Simulation summary

RPBE//rev-vdW-DF2 gives the elementary step AlCl3* → AlCl2* + Cl* on Al3Ta(110) (Al termination) with CH3O pre-adsorbed at 8.6 per nm² (A = 1.4 nm²) (remark: the saddle has no imaginary mode on a rigid slab; the surface itself rearranges; counts from the reactant's rearranged layer; the top may be too high, as its layer is in a higher form than the reactant's; it binds differently on the clean surface) a ΔE_TS relative to the clean surface (gas-phase reference for both) of 4.52 eV.

rev-vdW-DF2 predicts that a 4-atom Al cluster on monolayer 1T-SnS2 (unreacted with the surface) (remark: the same calculation in r2SCAN+rVV10 missed its lab check; rests on an intact structure that is metastable against reacting with the surface; the flat form isn't level) has an energy of the heaped or upright form relative to the flat-lying form of 0.67 eV.

binary-encounter-Bethe (BEB) theory on Hartree-Fock orbitals with an ωB97M-V threshold predicts that gaseous PO(OMe)2 (name: dimethoxooxophosphorus) (remark: this method missed its lab check) has a maximum total electron ionization cross section σ_max of 11.9 Å².

RPBE-D3//r2SCAN+rVV10 predicts that SnCl4 adsorbed on bare monoclinic ZrO2(-111) (coverage 0.75 per nm², intact) (remark: not checked against measurements) has an adsorption energy, defined as E(adsorbate/surface) − E(surface) − E(free adsorbate) of -1.96 eV.

r2SCAN ΔSCF gives non-crystalline In-Zn oxide of metal composition In:Zn = 1:2 (defect-free, melt-quenched sample 3) (remark: such values missed their lab check; a learned potential made the glass) a shift in mean XPS binding energy difference (O 1s − In 3d), referenced to crystalline In2O3 of -0.01 eV and a shift in mean XPS binding energy difference (O 1s − Zn 2p), referenced to crystalline ZnO of -0.45 eV.

HSE06 gives the O vacancy adjacent to La on the Al site in α-Al2O3 (space group R-3c, #167) (most stable geometry for each charge state) (remark: the supercell may bias an open shell's anisotropy; not checked against measurements) a (+2/+1) charge transition level above the VBM at -1.5% hydrostatic volume change of 4.193 eV, a (+2/+1) charge transition level above the VBM at +1.5% hydrostatic volume change of 4.271 eV, a Fermi level above E_V at which the stable charge state changes between +2 and +1, with -2% biaxial strain in the (001) plane of 4.567 eV, a Fermi level above E_V at which the stable charge state changes between +2 and +1, with +2% biaxial strain in the (001) plane of 3.796 eV, a thermodynamic transition level (+2/+1) relative to the valence band maximum, uniaxial stress along [100] giving -1% strain, energetically preferred orientation of 4.269 eV and a thermodynamic transition level (+2/+1) relative to the valence band maximum, uniaxial stress along [100] giving +1% strain, energetically preferred orientation of 4.144 eV.

RPBE gives Pt diffusion along the Σ11 (113)[1-10] symmetric tilt grain boundary in fcc Ir (remark: the same calculation in r2SCAN missed its lab check) a segregation energy referenced to the solute's lowest-energy site in bulk Ir (negative values favor segregation) of -0.17 eV.

r2SCAN+rVV10 gives SnS-type Si2SeTe monolayer, SiSe side up and SiTe side down (coherent P → −P switching at fixed lattice parameters, s the all-atom path length) (remark: not checked against measurements) an off-centre displacement of the metal atoms along the armchair axis at s = 1.14 Å of -0.34 Å, an off-centre displacement of the metal atoms along the armchair axis at s = 1.29 Å of -0.43 Å and an off-centre displacement of the metal atoms along the armchair axis at s = 1.47 Å of -0.50 Å.

r²SCAN predicts that W on Ga's site with added H near the interface of amorphous HfO2 on amorphous InGaZnO4 (1.4 Å into the amorphous InGaZnO4 from interface 1) (remark: one site in one model; one charge is only metastable; the glass itself may hold the carrier; includes a wider rearrangement of the stack; an unsure charge correction; not checked against measurements) has a (+4/+2) charge transition level above the VBM of amorphous InGaZnO4 of 2.14 eV.

HSE06 on r2SCAN geometries predicts that an O atom (bonded to 3 In at 2.05 to 2.14 Å) in non-crystalline In-Zn oxide of metal composition In:Zn = 2:1 (defect-free, melt-quenched sample 5) (remark: such values missed their lab check; a learned potential made the glass) has a ¹⁷O NMR quadrupolar coupling parameter C_Q of 6.28 MHz.

r²SCAN gives an H atom (neighbours Ga at 1.67 Å (which has 4 O), In at 1.88 Å (4 O); nearest O at 2.36 and 2.43 Å) at interstitial H (charge -1; as H on metal; nearest metals Ga at 1.7 Å, In at 1.9 Å, Ga at 2.8 Å, Ga at 3.0 Å and Ga at 3.0 Å) in amorphous oxide with a metal composition of In:Ga:Zn = 2:3:1 (remark: such values missed their lab check, which had only other elements; a learned potential made the glass; usually not the lowest form at this charge) a ²H quadrupole coupling C_Q (eQV_zz/h) of 0.069 MHz and a quadrupolar asymmetry parameter η_Q of 0.33.

HSE06 predicts that Ir on Al's site in wurtzite AlN (space group P63mc) (charge 0, spin 1, about C3v symmetry, nucleus: N with 3 Al at 1.85 to 1.88 Å and 1 Ir at 2.07 Å, 2.07 Å from the atom with the most spin, mean of 3 alike) has a PAW-sphere p spin population of the atom of 0.095 electrons.

r2SCAN+rVV10 gives the reaction OH(surface) + HF(g) → F(surface) + H2O(g) on Ge(100)-(2×1) with one OH and one H on each dimer, all OH on the same side of the dimer row, after replacing 1.6 OH per nm² by F (cell area 1.28 nm²) (remark: this method missed its lab check on metals) a mean differential reaction energy over the range from zero to this coverage of -0.29 eV and a ΔE_r averaged over the coverage interval starting at 0.8 nm⁻² and ending at this coverage of -0.28 eV.

ωB97X-D3(BJ) predicts that the reactant complex of the gas-phase ligand exchange Ti(CH3)Cl3 + Al(N(CH3)2)3 → Ti(N(CH3)2)(CH3)Cl2 + Al(N(CH3)2)2Cl (singlet) has an entropy difference ΔS vs. free reactants (298 K, 1 bar) of -203.2 J/(mol K), a C–Al bond length (additional bond between the reactants) of 2.04 Å, a Mayer bond order for the additional inter-reactant C-Al bond of 0.70 and a sum of Hirshfeld charges on the atoms of the first reactant of -0.11 e.

DD-r2SCAN predicts that Zn on Ga's site next to a vacancy of N in wurtzite GaN (space group P63mc) (net spin 1 μB at charge +1 and 0 μB at charge 0) (remark: one charge is never the lowest (negative U); from an extrapolated curve; such barriers missed their lab check, and real ones can be far lower) has a ΔE_b for hole capture, q = 0 (classical, from potential energy curves along the configuration coordinate) of 0.02 eV.

ωB97M-V//r2SCAN+rVV10 predicts that atomic N adsorbed on diamond(111), with one H on each top C atom (surface coverage 1.14 /nm²) (remark: not checked against measurements; at best metastable, as a reacted form is lower in r2SCAN+rVV10) has an adsorption energy, defined as E(adsorbate/surface) − E(surface) − E(free adsorbate) of -0.08 eV and an energy of adsorption from half an isolated N2 molecule of 4.93 eV.

HSE06 ΔSCF on r2SCAN geometries gives a Ga atom (neighbours O at 1.85, 1.95, 1.97 and 2.22 Å; H at 1.57 Å; nearest metal Ga at 3.10 Å; 1.57 Å from the defect) at interstitial H (charge -1; as H on metal; nearest metals Ga at 1.6 Å, Zn at 2.4 Å, Ga at 2.8 Å, Zn at 2.9 Å and Ga at 3.0 Å) in amorphous oxide with a metal composition of In:Ga:Zn = 1:4:1 (remark: not checked against measurements; a learned potential made the glass; usually not the lowest form at this charge; without the cell's charged background, about 0.2 eV higher per unit of positive charge) a Ga 2p core-level binding energy shift relative to the Ga average in the defect-free film of -0.33 eV.

PBEsol ΔSCF on r2SCAN+rVV10 geometries predicts that a surface Mo atom (bonded to 10 Mo, and to I and Ti of the adsorbate; 0.1 Å above the adsorbate-free surface's top heavy atom; one of 2 alike) beside intact adsorbed TiI4 on clean (110) surface of molybdenum (at a coverage of 0.89/nm²) (remark: its lab check passed, but had no case like this; partly dissociated, with a bond stretched by over 18%; at best metastable, as a reacted form is lower) has a BE(Mo 3d5/2) relative to the Fermi edge with single-line experimental calibration of 227.78 eV and a binding energy offset of the molybdenum 3d5/2 photoemission peak from the substrate's own peak of -0.12 eV.

HSE06 on r2SCAN geometries gives an In atom (bonded to 6 O; 2.77 Å from the defect) at interstitial H (charge -1; as H on metal; nearest metals In at 1.8 Å, In at 2.1 Å, In at 2.8 Å, Ga at 3.1 Å and In at 3.2 Å) in amorphous In-Ga-Zn oxide (In:Ga:Zn = 2:1:1) (remark: such values missed their lab check, which had only other elements; a learned potential made the glass; usually not the lowest form at this charge) a C_Q(¹¹⁵In) of 285 MHz.

r2SCAN+rVV10//rev-vdW-DF2 predicts that Al(CH3)2 adsorbed on Al/Ni-terminated NiAl(110) precovered with 3.0 (EtCp) per nm² (A = 1.64 nm²) (remark: the same calculation in rev-vdW-DF2 missed its lab check on clean surfaces) has a reaction energy of formation from solid aluminum, gaseous CH4 and gaseous H2 of 0.90 eV.

PBEsol on HSE06 geometries gives an O self-interstitial adjacent to Hf on the La site in hexagonal La2O3 (space group P-3m1, #164) (charge 0, spin 1/2, about Cs symmetry, nucleus: La with 8 O at 2.38 to 2.97 Å, 2.97 Å from the atom with the most spin, mean of 2 alike) (remark: this charge is never the stable one; the isotropic part lacks core polarization) an isotropic hyperfine constant a_iso of ¹³⁹La of -14.1 MHz and a lanthanum-139 axial hyperfine parameter b (with A∥ = a + 2b) of -0.79 MHz.

r²SCAN gives Sb diffusing interstitially in vanadium nitride V2N (space group P-31m, #162) (remark: not checked against measurements) an activation energy for migration within the (001) plane of 2.83 eV, an upper bound on the migration barrier for three-dimensional diffusion of 3.39 eV and a solution energy at the highest saddle point, relative to bulk Sb of 10.00 eV.

PBEsol gives Mn solute substituting for W at the 71° mixed dislocation with Burgers vector 1/2⟨111⟩ in W (space group Im-3m, #229) (1/2⟨111⟩(110) slip system, dislocation line along ⟨111⟩, one defect every 8.2 Å along the dislocation) a d_NN(Mn) at the dislocation core of 2.37 Å, a net charge of Mn at the dislocation core from Löwdin population analysis of 0.31 e, a core-centre distance of the minimum-energy site of 1.3 Å and an excess Voronoi volume of its most stable site in the clean dislocation core of -3.1 %.

HSE06 ΔSCF on r2SCAN geometries predicts that a Zn atom (neighbours O at 1.94, 1.98 and 2.05 Å; H at 1.66 Å; nearest metal Zn at 2.84 Å; 1.66 Å from the defect) at an O vacancy holding two H (charge 0; as two H on metals; the missing O was bonded to 2 Ga and 1 Zn; nearest metals Ga at 1.8 Å, Zn at 2.0 Å, Ga at 2.8 Å, Zn at 3.2 Å and Zn at 3.3 Å) in non-crystalline Ga-Zn oxide of metal composition Ga:Zn = 1:5 (remark: not checked against measurements; a learned potential made the glass; includes a lasting rearrangement of the glass) has a Zn 2p core-level binding energy shift relative to the Zn average in the defect-free film of 0.21 eV.

DD-PBE0 on HSE06 geometries predicts that Pd on Ti's site in rutile TiO2 (space group P42/mnm) (charge -1, spin 1/2, about D2h symmetry, nucleus: Ti with 6 O at 1.88 to 2.01 Å, 2.91 Å from the atom with the most spin, mean of 2 alike) (remark: hardly checked against measurements for such a metal) has an A_iso(⁴⁷Ti) of 1.22 MHz and a ⁴⁷Ti anisotropic hyperfine coupling b (A∥ = a + 2b) of 0.37 MHz.

HSE06 ΔSCF on r2SCAN+rVV10 geometries gives a surface F atom (bonded to Hf; 1.7 Å below the adsorbate-free surface's top heavy atom) beside intact adsorbed CO2 on a-HfO2 (6.7 F/nm²) (at a coverage of 0.84/nm²) (remark: its lab check passed, but had no case like this; one small patch, and a learned potential made the glass; the surface is metastable, as it has a lower form; a bond of the surface opens) a BE(F 1s) relative to E_vac of the surface prior to adsorption (single-line experimental calibration) of 690.46 eV.

DD-PBE0 on HSE06 geometries predicts that N on the B site in h-BN (at the measured lattice, charge -1, spin 1/2, about Cs symmetry, nucleus: B with 3 N at 1.43 to 1.44 Å, 2.43 Å from the atom with the most spin, mean of 2 alike) (remark: a lower, rearranged state exists) has an isotropic component of the boron-11 hyperfine interaction of 15.5 MHz, a dipolar hyperfine coupling T of ¹¹B (A∥ = a_iso + 2T) of 2.11 MHz, a ¹¹B nuclear quadrupole coupling eQV_zz/h of 3.58 MHz and a net unpaired spin inside the atomic Voronoi polyhedron of 0.012 electrons.

TASK on r2SCAN geometries predicts that W_Zn-doped MgZnO2 (Pmc21) at 6.25% site fraction, 1.3×10²¹ W/cm³ (ordered alloy, periodic array of neutral dopants, at the undoped r2SCAN lattice, site symmetry 1, no spin-orbit coupling) (remark: not checked against measurements; another form is close in energy, and other methods may prefer it; one dopant per cell can't show mixed charge states) has a host-band free-carrier density normalised to the dopant density of 0.00.

HSE06 on r2SCAN+rVV10 geometries predicts that polar orthorhombic (Pca21) HfO2 with Y on 6.25% of the cation sites and Mo on 3.12% of the cation sites (stress-free, one Hf29Y2MoO64 SQS, homogeneous ferroelectric reversal, oxygen shifting across the cation planes via the Pbcm phase) has a theoretical E_g (at the transition state) of 3.1 eV.

transition-state theory with Eckart tunneling on ωB97M-V//ωB97X-D3(BJ) predicts that the gas-phase ligand exchange ZrF4 + SiH(CH3)3 → ZrHF3 + SiF(CH3)3 (remark: not checked against measurements) has a log10 per-collision reaction probability (HPL, 100 °C) of -16.1, a log10 per-collision reaction probability (HPL, 200 °C) of -13.7, a log10 per-collision reaction probability (HPL, 300 °C) of -12.2 and a log10 per-collision reaction probability (HPL, 400 °C) of -11.2.

LDA gives an antiparallel bilayer of GaSe-type GaTe in AbbA BaaB stacking (sites lettered from the bottom, anions in capitals) (remark: not checked against measurements) an E_v vs. top-surface vacuum level of -5.039 eV and a CBM energy referenced to the top-surface vacuum level of -4.278 eV.

RPBE ΔSCF on r2SCAN+rVV10 geometries gives a C atom (in a molecule with no bond to the surface; bonded to 2 H, N and C; one of 2 alike) of intact adsorbed trimethyl(pyrrolidino)silane on (0001) surface of ruthenium with every fcc hollow occupied by one hydrogen atom (at a coverage of 0.99/nm²) (remark: not checked against measurements; the hole is probably overscreened in this small cell) a core-level C 1s binding-energy shift (relative to C bonded to 2 H, N and C in gaseous SiMe3(NC4H8), after adding the adsorbate-free surface's work function) of -1.08 eV.